Simulation summary

Compound & Symmetry & Functional & Remark & Result \\
\hline
rubidium sodium tantalum selenide RbNa₂TaSe₄ & I4̄2m & r²SCAN+rVV10 & - & rate of change of the band gap with pressure -20.3 meV/GPa; computed band gap volume deformation potential 0.42 eV; computed rate of change of the minimum vertical gap with the natural logarithm of volume 0.42 eV; incompressibility K 20.5 GPa \\
C12H10CoN4O6V2 & P-1 & r²SCAN+rVV10 & - & rate of change of the band gap with pressure 22.9 meV/GPa; computed band gap volume deformation potential -0.45 eV; d ln μ/d ln V of the magnetic moment μ 0.11; incompressibility K 19.7 GPa \\
copper nickel fluoride CuNiF₄ & P2₁/c & r²SCAN+U & - & rate of change of the band gap with pressure -12.4 meV/GPa; computed band gap volume deformation potential 1.39 eV; computed rate of change of the minimum vertical gap with the natural logarithm of volume 1.45 eV; d ln μ/d ln V of the magnetic moment μ 0.12; incompressibility K 113 GPa \\
double perovskite Ba₂O₆ScTa & Fm3̄m & DFT-r2SCAN & - & rate of change of the band gap with pressure 14.5 meV/GPa; computed band gap volume deformation potential -2.37 eV; computed rate of change of the minimum vertical gap with the natural logarithm of volume -2.37 eV; incompressibility K 163 GPa \\
Ga₂O₆SiSr & C2/c & DFT-r2SCAN & - & rate of change of the band gap with pressure 18.3 meV/GPa; computed band gap volume deformation potential -1.28 eV; computed rate of change of the minimum vertical gap with the natural logarithm of volume -1.64 eV; incompressibility K 70.3 GPa \\
CuCdCl4·4H2O & P-1 & r²SCAN+rVV10 & - & rate of change of the band gap with pressure -55.8 meV/GPa; computed band gap volume deformation potential 1.52 eV; computed rate of change of the minimum vertical gap with the natural logarithm of volume 1.50 eV; d ln μ/d ln V of the magnetic moment μ 0.10; incompressibility K 27.2 GPa \\
calcium zinc tungsten oxide Ca₂ZnWO₆ & C2/m & DFT-r2SCAN & - & rate of change of the band gap with pressure -10.0 meV/GPa; computed band gap volume deformation potential 1.53 eV; computed rate of change of the minimum vertical gap with the natural logarithm of volume 1.45 eV; incompressibility K 153 GPa \\
Er₃FO₁₀Si₃ & P2₁/c & DFT-r2SCAN & 4f levels left out & rate of change of the band gap with pressure 36.2 meV/GPa; computed band gap volume deformation potential -5.02 eV; computed rate of change of the minimum vertical gap with the natural logarithm of volume -5.01 eV; incompressibility K 139 GPa \\
C₅H₆N₁₀O & P1̄ & r²SCAN+rVV10 & - & rate of change of the band gap with pressure -61.8 meV/GPa; computed band gap volume deformation potential 1.22 eV; computed rate of change of the minimum vertical gap with the natural logarithm of volume 1.20 eV; incompressibility K 19.7 GPa \\
strontium magnesium zinc fluoride SrMgZnF₆ & P3̄1c & DFT-r2SCAN & - & rate of change of the band gap with pressure 35.0 meV/GPa; computed band gap volume deformation potential -2.56 eV; computed rate of change of the minimum vertical gap with the natural logarithm of volume -2.56 eV; incompressibility K 73.1 GPa \\
manganese titanium oxide Mn₅Ti₃O₁₆ & Cm & r²SCAN+U & - & rate of change of the band gap with pressure 21.8 meV/GPa; computed band gap volume deformation potential -3.13 eV; computed rate of change of the minimum vertical gap with the natural logarithm of volume -3.23 eV; d ln μ/d ln V of the magnetic moment μ 0.59; incompressibility K 144 GPa \\
Co2Mn3Ti(PO4)6 & P1 & r²SCAN+U & - & rate of change of the band gap with pressure 2.4 meV/GPa; computed band gap volume deformation potential -0.32 eV; computed rate of change of the minimum vertical gap with the natural logarithm of volume 0.17 eV; d ln μ/d ln V of the magnetic moment μ 0.20; incompressibility K 137 GPa \\
Sr5As3F & I4/mcm & r²SCAN+rVV10 & - & rate of change of the band gap with pressure 53.9 meV/GPa; computed band gap volume deformation potential -2.30 eV; computed rate of change of the minimum vertical gap with the natural logarithm of volume -2.30 eV; incompressibility K 42.7 GPa \\
spinel magnesium thioaluminate & - & DFT-r2SCAN & - & rate of change of the band gap with pressure 2.2 meV/GPa; computed band gap volume deformation potential -0.19 eV; computed rate of change of the minimum vertical gap with the natural logarithm of volume -0.12 eV; incompressibility K 87.5 GPa \\
C₁₅H₁₁BrO₂S & P1̄ & r²SCAN+rVV10 & - & rate of change of the band gap with pressure -40.2 meV/GPa; computed band gap volume deformation potential 0.46 eV; incompressibility K 11.4 GPa \\
Al₂BBiO₆ & C2/c & DFT-r2SCAN & - & rate of change of the band gap with pressure 10.8 meV/GPa; computed band gap volume deformation potential -1.31 eV; incompressibility K 122 GPa \\